Calculated properties

At the r2SCAN+rVV10//rev-vdW-DF2 level, CHC* on Si-terminated HfSi(210) (cell axes b < c < a) (remark: the same calculation in rev-vdW-DF2 missed its lab check) shows a ΔE_form (ref. CH4(g) and H2(g)) of 3.16 eV. According to rev-vdW-DF2, C2 on Ni/Si-terminated NiSi(111) with 13.0 preadsorbed Si atoms per nm² (slab area 1.16 × 10⁻¹⁴ cm² per cell) (remark: this method missed its lab check on clean surfaces; the surface itself rearranges) has a ΔE_form (ref. CH4(g) and H2(g)) of 4.21 eV and a change in adsorption energy relative to the clean surface (positive = weaker binding) of 0.63 eV. According to RPBE//rev-vdW-DF2, Ta(CH3OH)(CH3O)(NH2) adsorbed on (10-11)-oriented ε-TaN terminated by nitrogen atoms (remark: the same calculation in rev-vdW-DF2 missed its lab check) has an E_f [Ta(s)/CH4(g)/H2O(g)/NH3(g)/H2(g) references] of 0.03 eV. According to DD-PBE0, (O2)_i in a-InGaZnO4 (relative to gas-phase O2 with the Fermi level at the bottom of the conduction band, in the configuration beside a void that for defect charge 0 is triplet O2, one oxygen atom bonded to indium at 2.62 Å and the other to no metal) (remark: a learned potential made the glass; not checked against measurements, and a related check on crystals missed; without dispersion; one site in one model) has a formation energy of the defect in the 0 charge state of 0.76 eV and a formation energy of the defect in the -1 charge state of -0.29 eV. At the r2SCAN meta-GGA level, F at an interstitial site in amorphous Ga-Zn oxide (Ga:Zn = 1:5 at. ratio) (fluoride site at q = -1, F–Zn bond lengths 2.03 and 2.05 Å, Fermi level at the CBM, referenced to ½F2) (remark: a learned potential made the glass; not checked against measurements; one site in one model) shows a formation energy of the defect in the -1 charge state of -3.20 eV. At the RPBE//rev-vdW-DF2 level, CH3CHCH(ads) on Mo(321) (remark: the same calculation in rev-vdW-DF2 missed its lab check; some starts fell apart, so it may be short-lived) shows a ΔE_form (ref. CH4(g) and H2(g)) of 2.72 eV. At the RPBE//rev-vdW-DF2 level, Co(cyclo[CCHCHCHCH])Cp adsorbed on Co(0001) (remark: the same calculation in rev-vdW-DF2 missed its lab check) shows a formation energy with Co(s), CH4(g) and H2(g) as reference states of 13.36 eV. According to optB88-vdW//rev-vdW-DF2, W(cyclo[CCHCHCHCHCH])(C6H6) adsorbed on Si-terminated tetragonal WSi2(112) (remark: the same calculation in rev-vdW-DF2 missed its lab check) has a formation energy with W(s), CH4(g) and H2(g) as reference states of 12.25 eV. At the HSE06 hybrid DFT level, interstitial O in amorphous In-Zn oxide (In:Zn = 1:5) (at a site where it rests at charge 0 as a peroxide ion, with O bonded to Zn at 1.99 Å, In at 2.21 Å, and O bonded to Zn at 2.03 Å, In at 2.20 Å, In at 2.47 Å, Fermi level at the conduction band minimum, against ½O2) (remark: a learned potential made the glass; not checked against measurements, and a related check on crystals missed; one site in one model) shows a formation energy of the defect in the 0 charge state of 0.70 eV and a formation energy of the defect in the -2 charge state of -0.74 eV. According to rev-vdW-DF2, Al(CH3CH(CH2)CH3)2 adsorbed on Al-terminated γ-TiAl(110) (remark: this method missed its lab check; some starts fell apart, so it may be short-lived) has a formation energy with Al(s), CH4(g) and H2(g) as reference states of 3.96 eV. At the RPBE//rev-vdW-DF2 level, CH3CHCH3 on the Si-terminated (111) surface of C54-phase TiSi2 (remark: the same calculation in rev-vdW-DF2 missed its lab check) shows a ΔE_form (ref. CH4(g) and H2(g)) of 2.39 eV. At the HSE06 hybrid DFT level, a substitutional fluorine impurity (F_O) in amorphous In-Ga-Zn-O of composition In:Ga:Zn = 1:2:1 (in place of an O atom that had three Ga neighbors at 1.82, 1.85 and 2.09 Å, Fermi level at the bottom of the conduction band, with 1/2 F2 and 1/2 O2 as references) (remark: a learned potential made the glass; not checked against measurements; one site in one model) shows a formation energy of the defect in the +1 charge state of -0.54 eV. At the r2SCAN+rVV10//rev-vdW-DF2 level, Ta(CH3)I4* on Al-terminated Al3Ta(110) (remark: the same calculation in rev-vdW-DF2 missed its lab check) shows a formation energy ΔE_f with respect to solid tantalum and gaseous CH4, HI and H2 of -4.63 eV. At the r2SCAN+rVV10//rev-vdW-DF2 level, C(ads) on CoSi(100) with mixed Co–Si termination and 12.8 Si(ads) per nm² already present (slab area 1.17 × 10⁻¹⁴ cm² per cell) (remark: the same calculation in rev-vdW-DF2 missed its lab check on clean surfaces; the surface itself rearranges; the slab's lower magnetic state isn't used) shows a ΔE_form (ref. CH4(g) and H2(g)) of 2.39 eV and a change in adsorption energy relative to the clean surface (positive = weaker binding) of -0.39 eV. According to rev-vdW-DF2, SiHCl2 adsorbed on Mo/Si-terminated tetragonal MoSi2(110) (remark: this method missed its lab check) has an E_f [HCl(g)/SiH4(g)/H2(g) reference] of -3.06 eV. According to r2SCAN+rVV10//rev-vdW-DF2, CH3CC* on Si-terminated TaSi2(10-12) (remark: the same calculation in rev-vdW-DF2 missed its lab check) has a ΔE_form (ref. CH4(g) and H2(g)) of 2.94 eV.